Simulation summary

With r2SCAN+rVV10, we obtain for CsGaTe2 (C2/c, #15) a calculated band gap of 1.65 eV.